1. reaction Ni(acac)2(g) → Ni(s) + 3 C2H4(g) + 4 CO(g) + H2(g), acac: acetylacetonate: ωB97M(2) with measured sublimation enthalpies (remark: the same calculation in ωB97M-V missed its lab check) reaction enthalpy ΔH at T = 298 K 5.27 eV